DFT results

## Pd(111) deposited on polar orthorhombic hafnia-structured HfO2(210)
r2SCAN+rVV10 results
remark: this method failed a lab check: a work of adhesion's change between two substrates
work of separation (WoS): 1.49 J m⁻²
adhesion work (no more than twice the surface energy of the metal): 1.49 J m⁻²
Young's contact angle: 102 degrees

## ZrSc8N6 [R-3]
DFT (r2SCAN) results
ρ: 4.16 g/cm^3
energy relative to the most stable decomposition products: 30 meV per atom
atomisation energy per atom: 6.18 eV atom⁻¹
electronic density of states at the Fermi level N(EF): 0.33 per eV per atom

## F-43m AlP(111)A on R-3m CdCl2(0001)
r2SCAN+rVV10 with HSE06 band edges results
VBO (AlP − CdCl2): 1.71 eV
CBO (AlP − CdCl2): -0.884 eV

## Fd-3m Lu2Ti2O7(100) on Fm-3m KI(100)
r2SCAN+rVV10 results
work of interfacial separation: 0.635 J m⁻²
minimum interfacial distance: 2.43 Å
interfacial dipole shift: 0.792 eV

## cubic NaF(100) deposited on cubic MgS(100)
r2SCAN+rVV10 with HSE06 band edges results
VBO (NaF − MgS): -4.54 eV
CBO (NaF − MgS): 0.457 eV

## orthorhombic AuSn4(001) on a rhombohedral Sb2Te3(0001) substrate
r2SCAN+rVV10 results
minimum interfacial distance: 3.09 Å
interfacial dipole shift: -0.0427 eV

## rocksaline MgMoN2(0001) deposited on orthorhombic OsP2(010), fit 2
r2SCAN+rVV10 with HSE06 band edges results
VBO (MgMoN2 − OsP2): 0.954 eV
CBO (MgMoN2 − OsP2): 0.856 eV

## cubic TiW(111) [bcc (111)]/hexagonal SrAgP(0001)
r2SCAN+rVV10 with HSE06 band edges results
remark: this method failed a lab check: a barrier's change between two metals on one substrate
Schottky barrier height for electrons: 0.905 eV
Schottky barrier height for holes: 0.0379 eV